DFT results

At the DFT (r2SCAN) level, Zr$_{2}$LaF$_{11}$ (Ibam, no. 72) (remark: without LO-TO splitting) shows a highest-frequency Γ mode without LO–TO splitting of 640 cm⁻¹. According to DFT (r2SCAN), Hg$_{2}$Cu$_{2}$SF$_{6}$ (Fd-3m, no. 227) (remark: has imaginary modes; without LO-TO splitting) has a highest-frequency Γ mode without LO–TO splitting of 413 cm⁻¹. At the DFT (r2SCAN) level, InLaBa$_{3}$O$_{6}$ (R-3c, no. 167) (remark: without LO-TO splitting) shows a highest-frequency Γ mode without LO–TO splitting of 513 cm⁻¹. At the DFT (r2SCAN) level, Pb5Zr3Ti2O15 (Cm) (remark: without LO-TO splitting) shows a highest-frequency Γ mode without LO–TO splitting of 804 cm⁻¹. At the r²SCAN+rVV10 level, TiAt2 (P-3m1) (remark: without LO-TO splitting) shows a highest-frequency Γ mode without LO–TO splitting of 197 cm⁻¹. At the r²SCAN+rVV10 level, Bi$_{2}$Sr$_{2}$Ba (P-3m1, no. 164) (remark: without LO-TO splitting) shows a highest-frequency Γ mode without LO–TO splitting of 124 cm⁻¹. According to DFT (r2SCAN), TaCa$_{3}$O$_{6}$ (C2/m, no. 12) (remark: has imaginary modes; without LO-TO splitting) has a highest-frequency Γ mode without LO–TO splitting of 760 cm⁻¹. According to DFT (r2SCAN), Pt$_{3}$Sr$_{2}$O$_{9}$ (I23, no. 197) (remark: without LO-TO splitting) has a highest-frequency Γ mode without LO–TO splitting of 669 cm⁻¹.